Computed values

We ran LDA on wurtzite AlN with Y on 8.33% of the cation sites (stress-free, one quasi-random Al44Y4N48 cell) (remark: the same calculation in HSE06 missed its lab check) and found that its calculated VBM–CBM gap (counting any defect levels) is 3.7 eV. When an O vacancy near the interface of SiO2 on Si0.5Ge0.5(001) strained to Si (0.9 Å into the Si0.5Ge0.5 from interface 1, total charge 0, reaction: Si-Si + H2 → Si-H + H-Si) is calculated with r2SCAN + transition-state theory with a kT/h prefactor (remark: one path at one site in one model; the reactants have a lower arrangement; not checked against measurements), the log₁₀ of the forward reaction rate (s⁻¹) including zero-point energy at 125 °C is -4.6 and the log₁₀ of the forward reaction rate (s⁻¹) including zero-point energy at 400 °C is 2.8. When gaseous Si(OH)2(OEt)⁺ (singlet, cation of: ethoxodihydroxosilicon) is calculated with ωB97X-D3(BJ), the E$_{ZPE}$ is 2.753 eV. When gaseous Sr(iPr-fmd)2 (iPr-fmd: N,N'-diisopropylformamidinato) is calculated with PBE0-D3(BJ), the electric dipole moment is 0.01 D, the E$_{HOMO}$ is -5.48 eV, the calculated frontier orbital energy gap is 4.93 eV, the ZPE is 1128.5 kJ/mol, the molar entropy under standard conditions of pressure, 298 K is 715 J/(mol K) and the harmonic IR peak position of the most intense band is 1615 1/cm. We ran r²SCAN on the polar Pca2₁ phase of Hf$_{0.5}$Zr$_{0.5}$O$_2$ with 6.25 cat.% Y and 6.25 cat.% Ta (film orientation (001), biaxial strain +2%, alloy model: one Hf$_{14}$Zr$_{14}$Y$_2$Ta$_2$O$_{64}$ SQS, domain state: single, tensor axes: 1 = long axis, 3 = P direction from the fluorite reference) (remark: not checked against measurements) and found that its piezoelectric coefficient e$_{33}$ is -2.36 C/m2, its piezoelectric coefficient e$_{31}$ is -4.17 C/m2, its piezoelectric coefficient e$_{32}$ is -2.36 C/m2, its piezoelectric coefficient e$_{15}$ is -0.77 C/m2 and its piezoelectric coefficient e$_{24}$ is 0.37 C/m2. We ran r²SCAN on the N$_{\mathrm{O}}$-N$_{\mathrm{O}}$ associate in monoclinic hafnium oxide (charge +1, at a 3-fold site of O, C1 symmetry, local vibrational mode: the only one, mainly a stretch of N-N) and found that its fractional contribution to the mode's kinetic energy from the defect's other nitrogen atom is 0.51 and its fractional contribution of one of the defect's two nitrogen atoms to the kinetic energy of the mode is 0.49. When selenium-doped GaAs (F-43m) with a dopant concentration of 6.9×10²⁰ atoms/cm³ (3.12% of the arsenic replaced) (neutral dopants in a periodic supercell, lattice constants fixed at the undoped r2SCAN values, -43m site symmetry) is calculated with r²SCAN (remark: not checked against measurements), the mean nearest-neighbour distance of selenium is 2.562 Å, the magnitude of the Se off-centring from the lattice site is 0.00 Å and the mean NN distance d$_{NN}$ of the replaced atom (undoped host) is 2.454 Å. We ran rev-vdW-DF2 on Ta_4/AlN(10-10) (clean surface) (lowest total energy among the structures sampled, no cluster-surface reaction) (remark: the same calculation in r2SCAN+rVV10 missed its lab check; the flat form isn't level) and found that its E$_f$/atom, referenced to the bulk metal is 2.06 eV and its per-atom atomization energy of the supported cluster, to free atoms and the bare surface is 6.19 eV. We ran dielectric-dependent range-separated hybrid r2SCAN on Ga on Sn's site in free-standing monolayer 1T-SnS2 (remark: such values missed their lab check) and found that its (1+/1-) thermodynamic transition level above the valence band edge is 1.58 eV, its (1+/1-) thermodynamic transition level below the conduction band edge is 2.00 eV and its ε(+1/-1) vs. vacuum is -6.45 eV. When the gas-phase ion-pair formation e⁻ + SiF(NHMe) → SiF⁻ + NHMe⁺ (rearranged) + e⁻ is calculated with B2GP-PLYP-D3(BJ)//ωB97X-D3(BJ) (remark: not checked against measurements), the thermochemical reaction threshold ΔE(0 K) is 9.56 eV. We ran ωB97M-V//ωB97X-D3(BJ) on gaseous TaS2⁻ (anion of: tantalum disulfide) (remark: spin-contaminated) and found that its multiplicity of the most stable spin state is 1. We ran r²SCAN on an O atom (bonded to 3 In and 1 Zn; 3.40 Å from the defect) at interstitial H (charge -1; as a hydroxyl; nearest metals Zn at 2.4 Å, Zn at 2.5 Å, Zn at 2.5 Å, Ga at 2.7 Å and In at 2.8 Å) in amorphous mixed oxide of indium, gallium and zinc in the atomic proportions 5:1:6 (remark: not checked against measurements; a learned potential made the glass; it may ionize in a larger cell; metals trap two of the electrons, and in HSE06 such forms are almost never as stable as charge +1; includes a lasting rearrangement of the glass; without the cell's charged background, about 0.2 eV higher per unit of positive charge; with the core hole its sign may differ) and found that its initial-state contribution to the O 1s binding energy shift from the average over O atoms in the defect-free film is -0.37 eV and its defect-induced initial-state shift in the O 1s binding energy of the same atom is -0.73 eV. We ran a mean-field microkinetic model on r2SCAN+rVV10//rev-vdW-DF2 (worse than guessing on published processes) on thermal ALD of NiSi$_2$ on its own Si-terminated (111) face with [NiCl$_2$(tmeda)] in the first half-cycle and SiH$_3$Cl in the second (doses: 10 Pa for 2 s then 100 Pa for 10 s, with 5 s purges, tmeda: tetramethylethylenediamine) (remark: this model missed its lab check; growth from the precursor alone may be false; the model has no sink for the precursor's carbon, so any that stays limits growth; some by-products' volatility is assumed; the precursor may be bound too weakly, as this method favours another spin; saturation is unsure, as dense layers rebuild the surface; a dose's limit may be the assumed depth at some temperatures) and found that its ALD window lower temperature limit, 50–400 °C scan is 325 °C. When the scission of the Si-N bond of SiF$_3$-N(SiH$_3$)$_2$ (a Si3N4 model cluster) by OH⁻ in aqueous solution (3 additional explicit water molecules, 1 M etchant, associative mechanism) is calculated with B3LYP-D4/C-PCM (remark: this method missed its lab check; ωB97M-V's Si-N barriers are far below those from measured etch rates), the Gibbs free energy increase at 25 °C between the two points that define the ωB97M-V barrier is 87.2 kJ/mol. We ran r2SCAN+rVV10 on HfCl$_4$ on Si(111) whose top Si atoms each carry one Cl (not dissociated, surface concentration 0.87E14 cm-2) and found that its net atoms-in-molecules (Bader) charge on the adsorbate is 0.01 e and its shift in the local vacuum level above the surface upon adsorption is 0.03 eV. When a Ga atom (bonded to 4 P at 2.36 Å; 8.2 Å into the GaP from the interface) in a stack of commensurately grown GaP on the (001) surface of silicon is calculated with HSE06 ΔSCF (remark: atoms' shifts narrowly missed their lab check; one small model of the interface), the ΔBE(Ga 2p) vs. the GaP interior mean is 0.00 eV. We ran PBEsol on a single O adatom on Pt(111) (remark: the same calculation in r2SCAN+rVV10 missed its lab check on barriers) and found that its hopping barrier along the easiest diffusion direction is 0.674 eV. When C on N's site next to a vacancy of N in β-Si3N4 [P63/m] (charge +2, on the N site with 3 Si at 1.73 Å and the N site with 3 Si at 1.73 to 1.74 Å, atom: N with 3 Si at 1.66 to 1.77 Å, 2.8 Å from the defect) is calculated with PBEsol ΔSCF on r2SCAN geometries (remark: such values missed their lab check), the N 1s core-level shift relative to the same site in the perfect crystal is 1.67 eV and the N 1s XPS chemical shift vs. the mean of all nitrogen sites in the defect-free crystal is 1.77 eV. We ran ωB97M-V//ωB97X-D3(BJ) on the gas-phase dissociative electron attachment e⁻ + GaMe2(OSiMe3) → GaMe(OSiMe3)⁻ + CH3 (remark: not checked against measurements) and found that its thermochemical reaction threshold ΔE(0 K) is 1.57 eV. We ran r2SCAN+rVV10 on MeOH adsorbed on bare In0.5Ga0.5As(110) (coverage 0.69 per nm², intact) (remark: the alloy is an ordered stand-in) and found that its shortest adsorbate–surface O–Ga distance is 2.10 Å, its largest change in C-O bond length on adsorption is 0.023 Å, its largest change in O-H bond length on adsorption is 0.020 Å and its largest change in C-H bond length on adsorption is -0.006 Å. We ran r2SCAN ΔSCF on a Si atom (bonded to 5 O at 1.71 to 1.90 Å and 1 N at 1.98 Å; bonded to the added O; 2.1 Å into the amorphous SiO2 from the electrode's outer plane) at interstitial O (2.0 Å into the amorphous SiO2 from the electrode's outer plane) in a stack of amorphous SiO$_2$ layer between (001)-oriented TiN electrodes with an additional 1.7 oxygen atoms per square nanometre (remark: atoms' shifts narrowly missed their lab check; one small model of the interface; the shift's zero is unsure by a few tenths of an eV; the frozen core made Si's shifts 12% too large in test molecules) and found that its shift in the silicon 2p core-electron binding energy from its mean between 3 and 5.5 Å from the metal in defect-free amorphous SiO$_2$ is -0.70 eV. We ran rev-vdW-DF2//r2SCAN+rVV10 on the reaction SiH2Cl* → SiH2* + Cl* (decomposition of an adsorbed fragment; the group's Cl moves to a surface Si atom that is three or more bonds from its site, and its Si atom bonds to a surface Si atom that is two bonds from its site) at the two atoms of one dimer (Ge-SiH2Cl and Ge-Cl) on otherwise clean Si(001)-2×1 (2.36 nm² cell) (remark: not checked against measurements) and found that its reaction energy into the product at the optimal site identified is -0.76 eV. When a Ga atom (bonded to 4 O; 3.60 Å from the defect) at interstitial H (charge +1; as a hydroxyl; nearest metals Ga at 2.4 Å, In at 2.6 Å, In at 2.8 Å, Zn at 2.9 Å and Ga at 3.1 Å) in non-crystalline InGaZnO$_4$ formed by cooling at 270 kelvin per picosecond is calculated with HSE06 on r2SCAN geometries (remark: such values missed their lab check; a learned potential made the glass), the ⁷¹Ga quadrupole coupling constant (C_Q) is -14.6 MHz. We ran scalar-relativistic PBE0 on an isolated Br⁰–Bi⁰ atom pair (lowest state found, head-on (180° c.m. scattering), c.m. energies) (remark: not checked against measurements; lacks spin-orbit coupling, which matters here) and found that its apsis of the collision at 1 eV is 2.023 Å, its apsis of the collision at 3 eV is 1.936 Å, its apsis of the collision at 10 eV is 1.760 Å, its apsis of the collision at 30 eV is 1.527 Å and its apsis of the collision at 100 eV is 1.230 Å.